orthorhombic Co2Hf5Sb (space group Fmmm), neutral antisite hafnium on the cobalt sublattice, 32-atom supercell | DFT-r2SCAN | density of electronic states g(E) within roughly 0.4 eV on either side of the Fermi level 0.882 states/eV per atom
D019 PtCo3, neutral boron interstitial, 24-atom supercell | DFT-PBEsol | density of electronic states g(E) within roughly 0.4 eV on either side of the Fermi level 0.918 states/eV per atom | spin polarization near the Fermi level -51.90 % | net magnetic moment of the simulation cell (spin only) 31.64 μB | highest spin moment of any atom 1.781 μB